Computed values

r²SCAN on HSE06 geometries run on corundum (Al2O3), pair made of gallium substituting for aluminum and a native oxygen interstitial, charge +1, spin 1/2, about C1 symmetry, nucleus: Al with 6 O at 1.76 to 1.96 Å, 1.77 Å from the atom with the most spin finished: e²qQ/h of ²⁷Al = -11.2 MHz, N↑ − N↓ in the atom's Voronoi cell = -0.003 electrons
PBE0-D3(BJ)/SMD//B3LYP-D4 run on In(OH)2(H2O)–NH2 + H3O⁺(aq) (In–N acid hydrolysis, InN cluster model), hydrolysis in 1 M etchant with 3 extra explicit solvent waters (remark: this method missed its lab check; the metal has fewer neighbors than in many solids, so may react far more easily than its film; the metal may hold too few waters; ωB97M-V's barriers on metals are below measured ones) finished: largest free energy barrier at 25 °C measured from the reactants or any preceding minimum = 55.3 kJ mol⁻¹, log10 of the Eyring rate constant per bond (s⁻¹) at 25 °C and 1 M etchant = 3.1
HSE06 ΔSCF on HSE06+D3(BJ) geometries run on amorphous HfO2/monolayer WSe2 stack, Se atom (bonded to 3 W at 2.49 to 2.50 Å; 3.5 Å from the defect's centre; 1.4 Å into the monolayer WSe2 from the other interface) at a Se vacancy (charge 0; 1.6 Å into the monolayer WSe2 from the interface) in a stack (remark: atoms' shifts narrowly missed their lab check; one small model of the interface) finished: defect-induced shift in the Se 3d binding energy of the same atom = -0.09 eV
r²SCAN+rVV10 on rescaled rev-vdW-DF2 geometries run on substitutional Pd at the Ni site 1.4 Å below the Al-terminated NiAl(100) surface (remark: the same calculation in rev-vdW-DF2 missed its lab check on pure metals) finished: ΔE_seg (this site minus the equivalent site at 4.3 Å depth) = 0.01 eV
DFT (PBEsol) run on charge-compensated Sc-doped tetragonal Hf0.5Zr0.5O2 (P42/nmc) with Sc on 12.5% of cation sites and vacancies on 3.12% of O sites, epitaxial constraint: polar phase (111), biaxial strain -2%, orientation of lowest energy for this phase, 1 SQS, Hf14Zr14Sc4O62 (remark: the same calculation in r2SCAN+rVV10 missed its lab check; the polar phase is strongly distorted) finished: film energy relative to the polar orthorhombic phase (Pca2_1) film = -6.1 meV per formula unit
r²SCAN+rVV10 run on amorphous Si3N4 with 4.3 NH2 and 4.3 NH per nm², band of the antisymmetric Si-N stretch of N bonded to three Si (mixed with the skeletal bend at Si bonded to four N and Si; one mode per cell) at the reacting site after the step N-H* + SiMe3(NMe2) → N-SiMe3* + HNMe2, 1.2 nm² cell (remark: one small patch, and a learned potential made the glass; the product may have lower forms) finished: mean internuclear distance r of the bonds taking part in the stretch = 1.730 Å, bond-parallel Cartesian force constant k_∥ between the two bonded atoms = 17.9 eV/Å², share of the assigned vibration in the band = 77 %
r2SCAN meta-GGA run on amorphous Ga2O3, O atom (bonded to 3 Ga; 2.24 Å from the defect) at an O vacancy (charge +2; the missing O was bonded to 3 Ga; nearest metals Ga at 1.7 Å, Ga at 2.1 Å, Ga at 2.8 Å, Ga at 3.1 Å and Ga at 3.6 Å) (remark: not checked against measurements; a learned potential made the glass; includes a lasting rearrangement of the glass; without the cell's charged background, about 0.2 eV higher per unit of positive charge; with the core hole its sign may differ) finished: O 1s BE shift (initial state only) vs. mean O BE of the defect-free film = -0.19 eV, ΔE_B(O 1s, initial state) with respect to the same site in the defect-free cell = 0.48 eV
r²SCAN+rVV10//rev-vdW-DF2 run on SiClF3 adsorbate on the Co/Si-terminated CoSi2(110) facet (remark: the same calculation in rev-vdW-DF2 missed its lab check on binding energies) finished: adsorption Gibbs free energy ΔG_ads(T, p) at T = 200 °C and p = 10 Pa, harmonic approximation = 0.78 eV, adsorption Gibbs free energy ΔG_ads(T, p) at T = 300 °C and p = 10 Pa, harmonic approximation = 1.01 eV, adsorption Gibbs free energy ΔG_ads(T, p) at T = 400 °C and p = 10 Pa, harmonic approximation = 1.23 eV
rev-vdW-DF2 run on the reaction CHCHCHCHCH* + O* → CHCHCCHCH* + OH* on Rh(100) finished: d_TS(C-H), breaking bond = 1.49 Å, transition-state H–O distance for the bond being formed = 1.40 Å, magnitude of the imaginary frequency at the transition state in the rigid-slab approximation = 1560 cm⁻¹, q_ads(TS), net Bader charge = -1.16 e, ΔE_ZPE‡ for the forward reaction = -0.12 eV
LAK on r²SCAN geometries run on a-InGaZnO4 obtained at a quenching rate of 3 K ps⁻¹, O atom (bonded to 2 In and 1 Ga; 2.79 Å from the defect) at an O vacancy (charge 0; the missing O was bonded to 2 In and 1 Ga; nearest metals In at 1.4 Å, In at 2.3 Å, Ga at 2.4 Å, In at 3.1 Å and Zn at 3.2 Å) (remark: such values missed their lab check; a learned potential made the glass) finished: ¹⁷O quadrupole coupling C_Q (eQV_zz/h) = 4.76 MHz
r²SCAN ΔSCF on r²SCAN+rVV10 geometries run on p(2×2) asymmetric-dimer reconstruction of clean Ge(100), C atom (bonded to H, C and N; C-C 1.36 Å, C-N 1.38 Å) of intact adsorbed pyrrole, surface concentration Γ = 0.78 nm⁻² (remark: not checked against measurements) finished: initial-state part of the C 1s shift (relative to C bonded to H, N and C in gaseous pyrrole) = 1.65 eV
HISS run on wurtzite GaN [P63mc, no. 186], pair made of phosphorus substituting for nitrogen and scandium substituting for gallium, total magnetic moment 1 μB for q = +1 and 0 μB for q = 0 (remark: the pair isn't bound at some charges; such values missed their lab check) finished: vertical luminescence energy for conduction-band electron capture, initial defect charge +1 = 2.83 eV, vertical hole photoionization energy of the defect in charge state +1 = 1.23 eV